Simulation summary

The reaction Hf(NEtMe)4 → Hf(NEtMe)3* + NEtMe* (Hf(NEtMe)4 = tetrakis(ethylmethylamido)hafnium) on amorphous Al2O3 film surface with an areal OH density of 7.2/nm² (2.22 nm² cell) was studied in rev-vdW-DF2//r2SCAN+rVV10 (remark: r2SCAN+rVV10 missed its lab check on barriers; includes a surface proton's move; one patch of a glass that a learned potential made; the slab has a lower form), where its Ea from the adsorbed state equals 0.88 eV.
gaseous AlCpMe2 (name: (cyclopentadienyl)dimethylaluminium) was studied in ωB97M-V without VV10//ωB97X-D3(BJ), where its permanent dipole moment (PDM) equals 1.04 D.
The reaction WF6 → WF5* + F* on clean (0001) facet of Co (0.84 nm² cell) was studied in optB88-vdW//r2SCAN+rVV10 (remark: not checked against measurements), where its reaction energy to the adsorbed products relative to the separated reactants (annealed surface) equals -0.62 eV.
single Zn atom on free-standing graphene with a C monovacancy whose 3 edge atoms are substituted by N was studied in RPBE on r2SCAN+rVV10 geometries (remark: not checked against measurements; leaving the opening costs more), where its penetration barrier through the sheet from the landing site equals 1.61 eV.
Within B2GP-PLYP-D3(BJ)//ωB97X-D3(BJ), dissociative ionization of gaseous Ga(NCO) by electron impact yielding Ga⁺ + NCO + 2 e⁻ (remark: not checked against measurements) is found to have a thermochemical threshold at 0 K of 10.72 eV.
Within r²SCAN, a Cl interstitial in cubic Al2Au (space group Fm-3m, cubic) (most stable site, Cl next to 4 Al and 1 Au, host Au displaced off the lattice sites) is found to have a minimum Cl-Al distance of 2.54 angstrom, a minimum Cl-Au distance of 3.20 angstrom and a distance from Cl to the nearest ideal Au lattice site (vacant) of 0.87 angstrom.
The reaction Cl* + H* → HCl(g) (recombinative desorption) with one atom from each of two neighbouring top atoms that aren't dimerised (GeH-Cl and GeH-H) on otherwise H-covered 2×1 Ge(001) under an in-plane strain of −1.5% (2.48 nm² cell) was studied in transition-state theory on r2SCAN+rVV10 (remark: this method missed its lab check on barriers; a lower path may exist), where its log10 of the rate constant in s⁻¹ at 300 °C equals -2.9, its log10 of the rate constant in s⁻¹ at 400 °C equals -0.5 and its log10 of the rate constant in s⁻¹ at 500 °C equals 1.3.
a single Si antisite atom on the Pt sublattice, 4.0 Å beneath the Si-terminated (011) surface of PtSi (axes b < a < c) was studied in BEEF-vdW on rescaled rev-vdW-DF2 geometries (remark: the same calculation in rev-vdW-DF2 missed its lab check on pure metals), where its E_sub (Si replacing Pt, solid Si and Pt as references) equals 2.70 eV.
Within LAK on r2SCAN geometries, an In atom (neighbours O at 2.13, 2.16, 2.17 and 2.37 Å; nearest metal Ga at 3.19 Å; 2.07 Å from the defect) with the most spin in its sphere at an O vacancy (charge +1; the missing O was bonded to 1 In and 2 Ga; nearest metals In at 2.1 Å, Ga at 2.1 Å, Ga at 2.8 Å, Ga at 3.2 Å and Ga at 3.3 Å) in In-Ga-Zn oxide (amorphous, 1:3:2 metal atomic ratio) (remark: a learned potential made the glass; it may ionize in a larger cell; this form is never the stable one in HSE06) is found to have a spin-up minus spin-down s-electron count in the atomic PAW sphere of 0.159 electrons, an on-site p spin magnetisation within the PAW radius of 0.048 electrons and a spin-up minus spin-down d occupation in the atom's PAW sphere of -0.001 electrons.
Within optB88-vdW//rev-vdW-DF2, the surface reaction SiI3N(C(CH3)(NCH3))(CH3)(ads) → SiI2N(C(CH3)(NCH3))(CH3)(ads) + I(ads) on NiSi2(111) with Si termination (remark: the same calculation in rev-vdW-DF2 missed its lab check; a lower, chelated state may have been missed; the top lies below the separated reactants or products) is found to have a transition-state energy relative to the adsorbed reactant of -0.01 eV.
Within PBEsol, vacancy-assisted diffusion of substitutional Pd on Ir sites in face-centered cubic Ir (path: the lowest for long-range travel) (remark: this method missed its lab check) is found to have an activation volume for migration (positive when the barrier increases with pressure) of 3.3 Å³, a strain derivative of the migration barrier for biaxial strain in the (111) plane (tensile positive), minimum over orientations of -154 meV/%, a dE_m/dε for in-plane biaxial strain, (111) plane (ε > 0 in tension, max. over orientations) of -86 meV/%, a minimum strain derivative of the migration barrier over orientations, uniaxial stress along [100] (tensile strain positive) of -192 meV/% and a largest (most positive) strain coefficient of the migration energy among orientations, under uniaxial tension along [100] of 52 meV/%.
Na on Al's site in wurtzite AlN (space group P63mc) (charge -2, no free-carrier scattering, 1e20 defects/cm³, averaged over directions) was studied in r2SCAN + T-matrix and Boltzmann transport (remark: this method missed its lab check on dopants that give free carriers; the defect's scattering is probably a little low), where its relative reduction in κph (300 K) equals 49 % and its 300 K thermal resistivity rise due to defects equals 2.7 m K/kW.
Within HSE06 at r2SCAN's lattice, a C-for-Si substitution complexed with an Al-for-Si substitution in α-quartz SiO2 (charge -1, C1 symmetry, local vibrational mode: the highest of 5, mainly a stretch of O-C) (remark: its lab check passed, but had no case like this; may lie within the host's longitudinal optical band) is found to have a mode frequency (harmonic) of 1301 cm-1.
Within RPBE//rev-vdW-DF2, the reaction Rh(C2H4)2(acac)* + O* → Rh(CH3C(O)CHC(CH2)O)(C2H4)2* + OH* on Rh(211) (acac: acetylacetonate) (remark: this method puts whole depositions too far uphill) is found to have a ΔE_rxn (species adsorbed separately) of -1.06 eV.
Within r2SCAN-D4//ωB97X-D3(BJ), the gas-phase dissociative ionization e⁻ + TaCl3(OMe) → TaCl3⁺ + OCH3 + 2 e⁻ (remark: not checked against measurements) is found to have a thermochemical threshold at 0 K of 11.91 eV.
Within ωB97X-D3(BJ), gaseous HfOF (name: fluorooxohafnium) is found to have a harmonic vibrational frequency of mode 1 of 3 (ascending order) of 210 cm-1, a harmonic vibrational frequency of mode 2 of 3 (ascending order) of 624 cm-1 and a harmonic vibrational frequency of mode 3 of 3 (ascending order) of 970 cm-1.